{"compound": "tetragonal Sr2Pt3LiSn4", "space_group": "P-4m2, tetragonal", "method": "PBEsol", "remark": "doubtful", "density of states within about 0.2 eV of the Fermi energy [states/eV per atom]": 0.459}
{"compound": "tetragonal Nb2Cu", "space_group": "I4/mcm, tetragonal", "system": "lattice parameters set to Nb2Pt values", "method": "r²SCAN", "density of states within about 0.2 eV of the Fermi energy [states/eV per atom]": 1.168}